First-principles data

We ran RPBE on Cl at the Σ9 (114)[1-10] symmetric tilt grain boundary in fcc Ir (one solute atom per 1.25 nm²) (remark: the same calculation in r2SCAN missed its lab check) and found that its segregation energy from a substitutional site in bulk Ir (negative if bound) (most stable site) is -2.00 eV.